First-principles data

At the HSE06+BSE level, AlGa$_{4}$N$_{8}$ScY$_{2}$ [Amm2, orthorhombic] (ε_[001] = -3%, uniaxial) shows a reflectance at 589 nm of 19.97 % and a refractive index at 589 nm of 2.616.

According to DFT (PBEsol), intermetallic W$_{2}$CoNiAl$_{4}$ [P4/mmm, tetragonal] has a reflectance at 589 nm of 63.97 %, a refractive index at 589 nm of 3.277, an extinction coefficient at 589 nm of 4.253, a refractive index at 193 nm of 2.180 and an extinction coefficient at 193 nm of 2.213.

At the DFT (PBEsol) level, intermetallic RhCo$_{3}$Ag$_{3}$Au [P-4m2, tetragonal] shows a reflectance at 589 nm of 66.46 %, a refractive index at 589 nm of 2.249, an extinction coefficient at 589 nm of 4.033, a refractive index at 193 nm of 1.226 and an extinction coefficient at 193 nm of 1.516.

At the DFT (r2SCAN) level, Hf$_{2}$C$_{3}$ (hafnium carbide) [Cmcm, orthorhombic] (at the lattice parameters of Hf$_{2}$B$_{3}$) shows a reflectance at 589 nm of 52.38 %, a refractive index at 589 nm of 3.436, an extinction coefficient at 589 nm of 3.031, a refractive index at 193 nm of 1.850 and an extinction coefficient at 193 nm of 1.968.

At the DFT-LDA level, intermetallic Mg$_{4}$CuGa [I422, tetragonal] shows a reflectance at 589 nm of 82.26 %, a refractive index at 589 nm of 1.443, an extinction coefficient at 589 nm of 5.154, a refractive index at 193 nm of 0.324 and an extinction coefficient at 193 nm of 1.650.

At the MGGAC level, TiSn3SSe7 [Pm] (-2.4% biaxial strain in the (001) plane, other dimensions held) (remark: doubtful: so small a gap may close between the k-points) shows a reflectance at 589 nm of 29.11 %, a refractive index at 589 nm of 3.150, an extinction coefficient at 589 nm of 0.743, a refractive index at 193 nm of 2.308 and an extinction coefficient at 193 nm of 2.312.

According to rev-vdW-DF2, BiRuO3 [Pm-3m] has a reflectance at 589 nm of 50.80 %, a refractive index at 589 nm of 1.769, an extinction coefficient at 589 nm of 2.591, a refractive index at 193 nm of 1.661 and an extinction coefficient at 193 nm of 2.306.

According to r²SCAN+D3(BJ), HfSe$_{3}$ (hafnium selenide) [P2$_{1}$/m, monoclinic] (biaxially strained by -3% in the (001) plane) (remark: doubtful: the smearing may have much effect on the result) has a reflectance at 589 nm of 33.73 %, a refractive index at 589 nm of 3.340 and an extinction coefficient at 589 nm of 1.151.

At the BEEF-vdW level, Mo2S2SeTe [P21/m] shows a reflectance at 589 nm of 37.22 %, a refractive index at 589 nm of 3.655, an extinction coefficient at 589 nm of 1.272, a refractive index at 193 nm of 1.503 and an extinction coefficient at 193 nm of 2.005.

At the DFT (PBEsol) level, Al$_{4}$AsN$_{2}$Sb [P-4m2, tetragonal] (remark: doubtful) shows a reflectance at 589 nm of 22.98 % and a refractive index at 589 nm of 1.445.

At the DFT (r2SCAN) level, GaB3N3P [Amm2] (remark: doubtful) shows a reflectance at 589 nm of 21.70 %, a refractive index at 589 nm of 2.352 and an extinction coefficient at 589 nm of 0.884.

According to HSE06+BSE, GeO$_{4}$Pb$_{2}$ [I4/mmm, tetragonal] has a reflectance at 589 nm of 21.77 % and a refractive index at 589 nm of 2.749.

According to DFT (r2SCAN), BMn$_{6}$Si$_{2}$ [P-62m, hexagonal] (spin polarization neglected) (remark: doubtful: two programs disagree under PBEsol) has a reflectance at 589 nm of 57.22 % and an extinction coefficient at 589 nm of 3.397.

According to DFT (r2SCAN), AgNiS2 [P63/mmc] (+2.25% biaxial strain in the (0001) plane) has a reflectance at 589 nm of 49.66 %, a refractive index at 589 nm of 3.141, an extinction coefficient at 589 nm of 2.795, a refractive index at 193 nm of 1.278 and an extinction coefficient at 193 nm of 1.106.

According to hybrid DFT (HSE06), Br$_{3}$ClGeRb$_{2}$ [Immm, orthorhombic] (remark: doubtful) has a reflectance at 589 nm of 19.44 % and an extinction coefficient at 589 nm of 0.104.

At the DFT (PBEsol) level, CaMgGe (calcium magnesium germanide) [P-62m, hexagonal] (ε_[0001] = +1.6%, uniaxial) shows a reflectance at 589 nm of 60.46 %, a refractive index at 589 nm of 4.227, an extinction coefficient at 589 nm of 3.930, a refractive index at 193 nm of 0.776 and an extinction coefficient at 193 nm of 1.795.

According to DFT (PBEsol), intermetallic Ti$_{5}$Co$_{4}$Al [P4/mmm, tetragonal] has a reflectance at 589 nm of 53.76 %, a refractive index at 589 nm of 3.969, an extinction coefficient at 589 nm of 3.105, a refractive index at 193 nm of 0.992, an extinction coefficient at 193 nm of 2.401 and a lowest optical phonon at the zone centre (negative if imaginary) of 64.83 cm⁻¹.

According to DFT (PBEsol), CaYSe$_{2}$ (calcium yttrium selenide) [R-3m, rhombohedral] has a reflectance at 589 nm of 7.208 %, a refractive index at 589 nm of 1.525, an extinction coefficient at 589 nm of 0.445, a refractive index at 193 nm of 2.138 and an extinction coefficient at 193 nm of 2.026.

According to DFT (r2SCAN), Sr4PbSnS6 [C2/m] (remark: doubtful: two programs disagree under PBEsol) has a reflectance at 589 nm of 31.70 %, a refractive index at 589 nm of 3.568 and an extinction coefficient at 589 nm of 0.172.

At the DFT (PBEsol) level, Cs2Zn2SbP [P-6m2] (on the lattice of Cs2Zn2AsP) shows a reflectance at 589 nm of 31.60 %, a refractive index at 589 nm of 3.270, an extinction coefficient at 589 nm of 0.944, a refractive index at 193 nm of 1.281 and an extinction coefficient at 193 nm of 1.738.

According to SCAN+rVV10, rutile O$_{2}$Pb (biaxially strained by +1% in the (001) plane) has a reflectance at 589 nm of 19.72 %, a refractive index at 589 nm of 2.423, an extinction coefficient at 589 nm of 0.597, a refractive index at 193 nm of 1.764 and an extinction coefficient at 193 nm of 0.819. Experiment gives unstrained O2Pb (P42/mnm) a refractive index of 2.23 (at 589 nm).

According to MS0, Cu$_{3}$O$_{4}$P [P-43m, cubic] has a reflectance at 589 nm of 13.58 %, a refractive index at 589 nm of 2.092, an extinction coefficient at 589 nm of 0.351, a refractive index at 193 nm of 1.824 and an extinction coefficient at 193 nm of 0.751.

At the DFT (PBEsol) level, MgO$_{3}$Si post-perovskite shows a reflectance at 589 nm of 9.148 %, a refractive index at 589 nm of 1.867, an extinction coefficient at 589 nm of 0.000, a refractive index at 193 nm of 2.086 and an extinction coefficient at 193 nm of 0.154. In the lab, MgO3Si (phase not stated) shows a refractive index of 1.65 (at 589 nm).

According to r²SCAN+rVV10, Ti$_{2}$SnMoS$_{8}$ (titanium tin molybdenum sulfide) [Pmm2, orthorhombic] (at the lattice parameters of Ti$_{2}$VMoS$_{8}$) has a reflectance at 589 nm of 32.95 %, a refractive index at 589 nm of 2.993, a refractive index at 193 nm of 1.918 and an extinction coefficient at 193 nm of 1.886.

At the DFT (PBEsol) level, intermetallic Ir$_{7}$Hg [Fm-3m, cubic] (biaxially strained by -0.5% in the (111) plane) shows a reflectance at 589 nm of 76.24 %, a refractive index at 589 nm of 2.347, an extinction coefficient at 589 nm of 5.321, a refractive index at 193 nm of 1.193 and an extinction coefficient at 193 nm of 1.833.

According to DFT (PBEsol), TiIrSi (titanium iridium silicide) [Pnma, orthorhombic] has a reflectance at 589 nm of 51.54 %, a refractive index at 589 nm of 3.712, an extinction coefficient at 589 nm of 2.904, a refractive index at 193 nm of 1.887 and an extinction coefficient at 193 nm of 2.284.

According to DFT (PBEsol), intermetallic Co$_{3}$Pt$_{2}$PdNi$_{2}$ [Pmmm, orthorhombic] (ε_[001] = +2.4%, uniaxial) has a reflectance at 589 nm of 71.46 %, a refractive index at 589 nm of 2.538, a refractive index at 193 nm of 1.208 and an extinction coefficient at 193 nm of 1.689.

At the rev-vdW-DF2 level, 2H-Te$_{2}$W (ε_[11-20] = -0.75%, uniaxial) shows a reflectance at 589 nm of 47.08 %, a refractive index at 589 nm of 4.764, an extinction coefficient at 589 nm of 1.668, a refractive index at 193 nm of 1.639 and an extinction coefficient at 193 nm of 2.056.

According to DFT (r2SCAN), Sr$_{4}$Zr$_{4}$O$_{11}$ (strontium zirconium oxide) [Amm2, orthorhombic] has a reflectance at 589 nm of 13.71 %, a refractive index at 589 nm of 2.119, an extinction coefficient at 589 nm of 0.309, a refractive index at 193 nm of 2.259 and an extinction coefficient at 193 nm of 1.139.

At the DFT (r2SCAN) level, W2Si [P-31m] shows a reflectance at 589 nm of 49.51 %, a refractive index at 589 nm of 4.482, a refractive index at 193 nm of 1.610 and an extinction coefficient at 193 nm of 2.650.

According to r²SCAN-L, intermetallic MoCo$_{2}$CuAl$_{4}$ [R-3m, rhombohedral] has a reflectance at 589 nm of 46.71 %, a refractive index at 589 nm of 2.764, an extinction coefficient at 589 nm of 2.565, a refractive index at 193 nm of 1.964 and an extinction coefficient at 193 nm of 2.582.

According to r²SCANh, MgGa2SnN4 [Amm2] (remark: doubtful: the k-mesh, or the interpolation on it, may be too coarse) has a reflectance at 589 nm of 17.89 %, a refractive index at 589 nm of 2.449 and an extinction coefficient at 589 nm of 0.188.